{"formula": "monoclinic HfO2", "sg": "P21/c", "case": "C on O's site next to a vacancy of O, on the O site with 4 Hf neighbours at a mean 2.20 Å and the O site with 3 Hf neighbours at a mean 2.08 Å, net spin 1 μB at charge -1 and 0 μB at charge -2, in a metastable form at charge -2", "xc": "hybrid DFT (HSE06)", "remark": "the host also self-traps holes; such values missed their lab check", "PL FWHM (0 K, hole capture, initial charge -2) [eV]": 0.47}